Calculated properties

r2SCAN predicts that Li3 O8 V5 in R-3m has a density of 4.70 g/cm^3, a decomposition energy (negative if stable) of 11 meV atom⁻¹ and a cohesion energy of 5.67 eV atom⁻¹.